Calculated properties

H-covered Ge(001)-2×1, neutral Pb atom on Ge's site, 1.28 nm² cell | r²SCAN+rVV10 | mean Pb-host bond distance (Pb in the 6th atomic layer) 2.63 Å | mean Pb–host bond length at a layer-9 site 2.63 Å